With DFT-r2SCAN, we obtain for Y2ZnGa [Fm-3m] a partial DOS of Y 4d states at EF per eV and Y atom of 1.00, a partial DOS of Zn 3d states at EF per eV and Zn atom of 0.014, a partial DOS of Ga 4s states at EF per eV and Ga atom of 0.028 and a partial DOS of Ga 4p states at EF per eV and Ga atom of 0.086.

With DFT-r2SCAN, we obtain for YbNiSn [Pnma, orthorhombic] a partial DOS of Yb 5d states at EF per eV and Yb atom of 0.44, a partial DOS of Yb 4f states at EF per eV and Yb atom of 1.35, a partial DOS of Ni 3d states at EF per eV and Ni atom of 0.52, a partial DOS of Sn 5s states at EF per eV and Sn atom of 0.031 and a partial DOS of Sn 5p states at EF per eV and Sn atom of 0.53.

With DFT-r2SCAN, we obtain for ordered In₀.₂Ga₀.₈ [I4/mmm, tetragonal] a partial DOS of In 5s states at EF per eV and In atom of 0.19, a partial DOS of In 5p states at EF per eV and In atom of 0.23, a partial DOS of Ga 4s states at EF per eV and Ga atom of 0.075 and a partial DOS of Ga 4p states at EF per eV and Ga atom of 0.24.

Calculations on Y₂ScPd₂ [P4/mbm, tetragonal] with DFT-r2SCAN yield a partial DOS of Y 4d states at EF per eV and Y atom of 0.83, a partial DOS of Sc 3d states at EF per eV and Sc atom of 1.09 and a partial DOS of Pd 4d states at EF per eV and Pd atom of 0.11.

Calculations on La₂FeC [Immm, orthorhombic] with r2SCAN+rVV10 yield a partial DOS of La 5d states at EF per eV and La atom of 0.59, a partial DOS of La 4f states at EF per eV and La atom of 0.056, a partial DOS of Fe 3d states at EF per eV and Fe atom of 0.35 and a partial DOS of C 2p states at EF per eV and C atom of 0.15.

With DFT-r2SCAN, we obtain for Mn₄GaC₂ [Cmcm, orthorhombic] a partial DOS of Mn 3d states at EF per eV and Mn atom of 0.48, a partial DOS of Ga 4s states at EF per eV and Ga atom of 0.021, a partial DOS of Ga 4p states at EF per eV and Ga atom of 0.21 and a partial DOS of C 2p states at EF per eV and C atom of 0.16.

With DFT-r2SCAN, we obtain for Ti₄Ru₃Pd [Pmmm, orthorhombic] a partial DOS of Ti 3d states at EF per eV and Ti atom of 0.95, a partial DOS of Ru 4d states at EF per eV and Ru atom of 0.32 and a partial DOS of Pd 4d states at EF per eV and Pd atom of 0.73.

Calculations on Rh₂SiAs [Pmn2₁, orthorhombic] with DFT-r2SCAN yield a partial DOS of Rh 4d states at EF per eV and Rh atom of 0.16, a partial DOS of Si 3p states at EF per eV and Si atom of 0.085, a partial DOS of As 4s states at EF per eV and As atom of 0.023 and a partial DOS of As 4p states at EF per eV and As atom of 0.13.

With DFT-r2SCAN, we obtain for Ti₄Ni₃Cu [P2, monoclinic] a partial DOS of Ti 3d states at EF per eV and Ti atom of 1.01, a partial DOS of Ni 3d states at EF per eV and Ni atom of 0.49 and a partial DOS of Cu 3d states at EF per eV and Cu atom of 0.14.

Calculations on SrGaSn₃ [C2/m, monoclinic] with DFT-r2SCAN yield a partial DOS of Sr 4d states at EF per eV and Sr atom of 0.24, a partial DOS of Ga 4s states at EF per eV and Ga atom of 0.056, a partial DOS of Ga 4p states at EF per eV and Ga atom of 0.27, a partial DOS of Sn 5s states at EF per eV and Sn atom of 0.059 and a partial DOS of Sn 5p states at EF per eV and Sn atom of 0.37.

Calculations on Ba₄Au₂Bi₅ [P2/m, monoclinic] with r2SCAN+rVV10 yield a partial DOS of Ba 5d states at EF per eV and Ba atom of 0.26, a partial DOS of Au 5d states at EF per eV and Au atom of 0.058, a partial DOS of Bi 6s states at EF per eV and Bi atom of 0.025 and a partial DOS of Bi 6p states at EF per eV and Bi atom of 0.37.

With DFT-r2SCAN, we obtain for Ba₄CaB₃N₆ [Im3̄m, cubic] a partial DOS of Ba 5d states at EF per eV and Ba atom of 1.55, a partial DOS of Ca 3d states at EF per eV and Ca atom of 1.60, a partial DOS of B 2p states at EF per eV and B atom of 0.36 and a partial DOS of N 2p states at EF per eV and N atom of 0.10.